r2SCAN meta-GGA predicts that HfZrInN (P2/m) ((1,1) superlattice) has an average bond length from Hf to its 3 closest atoms of 2.241 Å and an average bond length from Zr to its 3 closest atoms of 2.272 Å.